DFT results

## alpha-quartz GeO₂ (space group No. 152), interstitial Pt atom
DFT-r2SCAN results
d_min(Pt–O), q = +3: 1.98 angstrom
d_min(Pt–O), q = +2: 2.03 angstrom
d_min(Pt–O), q = +1: 2.04 angstrom
d_min(Pt–O), q = 0: 2.03 angstrom

## ferroelectric LiNbO₃ (space group No. 161), Nb-site Pt
DFT-r2SCAN results
d_min(Pt–O), q = -2: 2.02 angstrom
off-centre displacement of the Pt atom at charge -2: 0.16 angstrom

## cubic perovskite SrTiO₃, Ti-site Pt
DD-RSH-CAM results
remark: this charge state isn't settled
d_min(Pt–O), q = -2: 2.03 angstrom
off-centre displacement of the Pt atom at charge -2: 0.00 angstrom

## HfZrO4 (space group P21), Pt on Zr's site, an ordered alloy
DFT-r2SCAN results
remark: this charge state isn't settled
d_min(Pt–O), q = +4: 1.93 angstrom
off-centre displacement of the Pt atom at charge +4: 0.35 angstrom

## cubic La₂O₃ (space group No. 206), La-site Pt, at the 24d position, 6 × O at ⟨d⟩ = 2.45 Å
DD-RSH-CAM results
remark: this charge state isn't settled
d_min(Pt–O), q = -3: 1.99 angstrom
off-centre displacement of the Pt atom at charge -3: 1.77 angstrom

## orthorhombic PbZrO₃, interstitial Pt atom
DFT-HSE06 results
remark: this charge state isn't settled
d_min(Pt–O), q = +5: 2.04 angstrom
d_min(Pt–O), q = +4: 2.04 angstrom
d_min(Pt–O), q = +3: 2.03 angstrom
d_min(Pt–O), q = +2: 2.04 angstrom
d_min(Pt–O), q = 0: 2.04 angstrom
d_min(Pt–O), q = -2: 2.39 angstrom